Calculated properties

tetragonal ClFeO₄W (P4/nmm), 2D form, 2 layers thick
functional: TASK
remark: not the ground state; doubtful
hole mass (harmonic mean over directions): 4.025 m_e

trigonal CsSb₂TlZn₂(112̄0) (P3̄m1), 6.8 Å slab
functional: DFT-HSE06
ionization energy: 3.77 eV

Mg2Mo3O8 (P63mc), Si substituting for O (next to 2 Mg and 2 Mo), 1 in 16
functional: DFT (LDA)
remark: doubtful: it includes the strain energy of another functional's geometry
substitution energy: 4.83 eV

Pb8Sn4S9BrSe2 (P1), middle pair
functional: DFT-HSE06
theoretical widest gap near the Fermi level: 0.263 eV
theoretical gap between filled and empty levels: 0.000 eV